Simulation summary

With PBE, we obtain for La2ScAlO6 (I4/m) ((001) biaxial strain, ε = -0.8%) a hole conductivity effective mass (directional harmonic mean) of 1.054 m₀.
With PBE, we obtain for TiSiC2 (P3m1) (P = 12 GPa) (remark: doubtful) a hole conductivity effective mass (directional harmonic mean) of 1.468 m₀.